Calculated properties

rock-salt HfC (space group Fm-3m) by r²SCAN => cell volume per atom 12 Å3/atom
orthorhombic CrO₆W (space group Pmm2) by PET-MAD-S 1.6 (machine-learned potential) (remark: doubtful: it relaxed to a cell whose proportions differ from the given one's by over 8%) => cell volume per atom 14 Å3/atom
rhombohedral C₂Hf₅N₃ (space group R-3m) by SCAN => cell volume per atom 12 Å3/atom
SnGe (space group Pmna) by PET-OMAD-S (machine-learned potential) => cell volume per atom 28 Å3/atom